DFT results

| formula | space group | theory | remark | result |
|---|---|---|---|---|
| LaCu4 | I4/mmm | HSE06 | - | density of states within about 0.2 eV of the Fermi level 0.372 states/eV per atom |
| FeAsS4 | C2/m | rVV10 | not the ground state | density of states within about 0.2 eV of the Fermi level 0.359 states/eV per atom; spin polarisation near the Fermi level -80.47 %; shear modulus (Hill average) 26.20 GPa; Young's modulus (Hill average) 65.82 GPa; largest spin moment on one atom 1.026 μB; Poisson's ratio (Hill average) 0.256 |